Computed values

ZrNbW2N4 (space group P-6m2) was studied in DFT (PBEsol), where its ΔEf equals -0.86 eV atom⁻¹. LaPt3Al2 (space group No. 63) was studied in r2SCAN+SOC (remark: doubtful: it includes the strain energy of another functional's geometry), where its ΔEf equals -1.13 eV atom⁻¹.